Calculated properties

Crystal, System, Theory, Remark, Mean energy of the lowest majority-spin Ce f level in the conduction band (above the valence band edge) [eV], Bottom of the lowest majority-spin Ce f level in the conduction band (above the valence band edge) [eV], Top of the lowest majority-spin Ce f level in the conduction band (above the valence band edge) [eV], Filling of the lowest majority-spin Ce f level in the conduction band [%], Share on Ce of the lowest majority-spin Ce f level in the conduction band [%]
MgZnO2 (Pmc2₁) with 12.5% Ce substitution for Mg (2.6×10²¹ cm⁻³), "ordered alloy, periodic array of neutral dopants, at the undoped r2SCAN lattice, no spin-orbit coupling", TASK on r2SCAN geometries, not checked against measurements, 4.73, 4.56, 5.19, 80, 86